Calculated properties

With r2SCAN, we obtain for interstitial Cl in IrSi in Pnma (most stable site, Cl next to 1 Si and 3 Ir, host Si displaced off the lattice sites) a d_min(Cl-Si) of 2.11 Å, a d_min(Cl-Ir) of 2.26 Å and an off-center displacement of Cl from the vacancy at the nearest ideal Si site of 1.25 Å.